Computed values

| crystal | space group | functional | result |
|---|---|---|---|
| Ag2HgSnSe4 | Pmn21 | HSE06 with spin–orbit coupling | largest principal hole effective mass 1.3 m₀; valence-band density-of-states effective mass 0.53 m₀; N_v at 300 K 9.6e+18 per cm³ |
| tetragonal CrCmO4 | I4122, no. 98 | r2SCAN+U shifted to the HSE06 gap | static index of refraction (electronic only) 2.31; ε_inf 5.32; index of refraction n for 589 nm light 2.90; birefringence Δn at long wavelengths 0.163; double refraction for 589 nm light 0.173; photon energy hν at the 1 per micron onset of direct absorption 2.29 eV |
| orthorhombic GaInCu6 | Pmm2, no. 25 | DFT-r2SCAN | CIELAB lightness L* 85; CIELAB a* 12; CIELAB b* 28; chroma (C*_ab) 30 |
| triclinic C19H11BrN2O3 | P-1, no. 2 | r2SCAN+rVV10 shifted to the HSE06 gap | photon energy hν at the 1 per micron onset of direct absorption 3.08 eV; calculated absorption onset relative to the band gap 0.02 eV; photon energy hν at the 10 per micron onset of direct absorption 3.84 eV; 589 nm absorption coefficient due to k-conserving transitions 0.00 per μm; limiting efficiency of a 0.5-micrometre-thick solar cell based on the direct absorption spectrum 2.3 % |